{"formula": "ScBN2", "sg": "P4/mmm", "case": "at 6 GPa", "xc": "MS2", "calculated band gap [eV]": 0.00}
{"formula": "BiI6InK2", "sg": "No. 225", "xc": "DFT (PBEsol)", "remark": "doubtful: the gap is so narrow that the bands may be crossed or inverted", "calculated band gap [eV]": 0.04}